Computed values

We ran EAM (force field) on the (101) surface plane of MoTi4 (space group I4/m) (slab thickness = 8.7 Å) and found that its γ_surf is 1.70 J m⁻².